Calculated properties

1. Y23AgAl8O48 in Pm, gap: HSE06, wavelength: 589, thickness: 500: an independent-particle absorption spectrum (r2SCAN, shifted to HSE06's gap) computed energy of the absorption threshold above the fundamental gap 0.43 eV, n(589 nm) 1.94, birefringence at a wavelength of 589 nm 0.091
2. Sn3V4O16 in C2/m, gap: HSE06, wavelength: 589, thickness: 500: an independent-particle absorption spectrum (r2SCAN, shifted to HSE06's gap) computed energy of the absorption threshold above the fundamental gap 0.20 eV, n(589 nm) 2.05, birefringence at a wavelength of 589 nm 0.078
3. Ca14Ac7P6NI28 in P3, gap: HSE06, wavelength: 589, thickness: 500: an independent-particle absorption spectrum (r2SCAN, shifted to HSE06's gap) computed energy of the absorption threshold above the fundamental gap 0.06 eV, n(589 nm) 2.22, birefringence at a wavelength of 589 nm 0.108
4. Mg7HfSn7GeF48 in R3, gap: HSE06, wavelength: 589, thickness: 500: an independent-particle absorption spectrum (r2SCAN, shifted to HSE06's gap) computed energy of the absorption threshold above the fundamental gap 0.07 eV, n(589 nm) 1.46, birefringence at a wavelength of 589 nm 0.002
5. CaGe2O5 in Pbam, gap: HSE06, wavelength: 589, thickness: 500: an independent-particle absorption spectrum (r2SCAN, shifted to HSE06's gap) computed energy of the absorption threshold above the fundamental gap 0.19 eV, n(589 nm) 1.88, birefringence at a wavelength of 589 nm 0.073
6. AgVWO6 in P-1, gap: HSE06, wavelength: 380, thickness: 500: an independent-particle absorption spectrum (r2SCAN, shifted to HSE06's gap) computed energy of the absorption threshold above the fundamental gap 0.22 eV, n(380 nm) 2.83, birefringence at a wavelength of 380 nm 0.674
7. Bi12RuO20 in R3, gap: HSE06, wavelength: 589, thickness: 500: an independent-particle absorption spectrum (r2SCAN, shifted to HSE06's gap) computed energy of the absorption threshold above the fundamental gap 0.01 eV, n(589 nm) 2.52, birefringence at a wavelength of 589 nm 0.073
8. Ca8PtGe15O40 in P2, gap: own, wavelength: 589, thickness: 500: r²SCAN computed energy of the absorption threshold above the fundamental gap 0.38 eV, computed Kane energy E_P of the lowest direct interband transition 0.00 eV, n(589 nm) 1.92, birefringence at a wavelength of 589 nm 0.086
9. KZnP in P63/mmc, gap: HSE06, wavelength: 589, thickness: 500: an independent-particle absorption spectrum (r2SCAN+rVV10, shifted to HSE06's gap) computed energy of the absorption threshold above the fundamental gap 0.05 eV, n(589 nm) 2.97, birefringence at a wavelength of 589 nm 0.935
10. takedaite (Ca3(BO3)2), gap: HSE06, wavelength: 589, thickness: 500: an independent-particle absorption spectrum (r2SCAN, shifted to HSE06's gap) computed energy of the absorption threshold above the fundamental gap 0.77 eV, n(589 nm) 1.73, birefringence at a wavelength of 589 nm 0.095
11. Ca2BN2H in Pnma, gap: HSE06, wavelength: 589, thickness: 500: an independent-particle absorption spectrum (r2SCAN, shifted to HSE06's gap) computed energy of the absorption threshold above the fundamental gap 0.79 eV, n(589 nm) 1.99, birefringence at a wavelength of 589 nm 0.213
12. Ga8Ti8O27S in P1, gap: HSE06, wavelength: 589, thickness: 500: an independent-particle absorption spectrum (r2SCAN, shifted to HSE06's gap) computed energy of the absorption threshold above the fundamental gap 0.05 eV, n(589 nm) 2.03, birefringence at a wavelength of 589 nm 0.149